First-principles data

WOsB in C2/m | DFT-r2SCAN | theoretical density: 18.13 g cm⁻³ | energy relative to the most stable decomposition products: 59 meV atom⁻¹ | energy of cohesion: 7.62 eV per atom | density of states at the Fermi energy: 0.43 per eV per atom
cubic CrPtSb in P2$_{1}$3, spin-restricted | DFT-r2SCAN | shear modulus of elasticity: 9 GPa | Young's modulus (Y): 27 GPa